Calculated properties

wurtzite Ga0.67Sc0.33N(0001) film sandwiched between two Al(111) electrodes under short-circuit boundary conditions, 8 cation planes thick, ordered alloy with zigzag chains of the rarer cation, fcc Al strained to fit the film, single domain, planes counted from the interface that the polarization points away from
functional: r²SCAN+rVV10
remark: not checked against measurements; an electrode reconstructed; an interface reacted
DOS at the Fermi level in cation layer 7: 0.012 per eV per cation
DOS at the Fermi level in cation layer 8: 0.083 per eV per cation

shorted capacitor of polar (Pca21) Hf0.5Zr0.5O2 (001) on Ti-ended TiN(111) and under W(110), 8 cation planes thick, ordered alloy, rock-salt TiN and bcc W strained to fit the film, abrupt single-domain model, polarization counted from cubic fluorite, polarized away from the top interface, planes counted from the interface that the polarization points away from
functional: r²SCAN+rVV10
remark: not checked against measurements; the film became distorted at an interface
DOS at the Fermi level in cation layer 7: 0.045 per eV per cation
DOS at the Fermi level in cation layer 8: 0.30 per eV per cation

a shorted capacitor of tetragonal (P4mm) PbTiO3 (001) between Co-ended CoAl(001) electrodes, 17 cation planes thick, ending in PbO, CsCl-type CoAl strained to fit the film, abrupt single-domain model, planes counted from the interface that the polarization points away from
functional: r²SCAN+rVV10
remark: not checked against measurements
DOS at the Fermi level in cation layer 7: 4.5e-05 per eV per cation
DOS at the Fermi level in cation layer 8: 2.4e-05 per eV per cation
DOS at the Fermi level in cation layer 9: 2.4e-05 per eV per cation
DOS at the Fermi level in cation layer 10: 0.00034 per eV per cation
DOS at the Fermi level in cation layer 11: 0.00019 per eV per cation
DOS at the Fermi level in cation layer 12: 0.0082 per eV per cation

orthorhombic (Pca2_1) Hf0.5Zr0.5O2(001) ferroelectric capacitor with Ti-terminated TiN(111) electrodes at zero bias, 8 cation planes thick, ordered alloy, rock-salt TiN strained to fit the film, abrupt single-domain model, polarization counted from cubic fluorite, with 1 O added for each outermost cation at its top interface, polarized toward the top interface, planes counted from the interface that the polarization points away from
functional: r²SCAN+rVV10
remark: not checked against measurements
DOS at the Fermi level in cation layer 7: 0.023 per eV per cation
DOS at the Fermi level in cation layer 8: 0.11 per eV per cation